Computed values

* LaRbTe₄ [P4/nbm]: r²SCAN+rVV10 energy released on O₂ uptake 6.97 eV per molecule, first-step O₂ uptake by mass 1.3 %
* CsPbCl₃ (caesium lead chloride) [Fddd]: DFT-HSE06 calculated electronic band gap 4.61 eV
* MnLi₂OTe [P4/mmm]: DFT-PBE formation energy -1.18 eV atom⁻¹
* RbPbBr₃ (rubidium tribromoplumbate) [Cmcm]: DFT-r2SCAN optical dielectric constant calculated with r2SCAN 3.86
* Co₂PO₄F [P-1]: a test of r²SCAN+U's magnetic order (no splitting calculated) HSE06 mean altermagnetic band splitting 0.000 eV
* CsIO₃ (caesium iodate) [R3m]: DFT-PBE magnetization M 0.00 Bohr magnetons per atom
* PtNaRbAs₂ [Cmcm]: DFT-r2SCAN formation energy -0.55 eV atom⁻¹
* Zn₂SiTe₄ [I-4]: DFT-HSE06 calculated electronic band gap 1.69 eV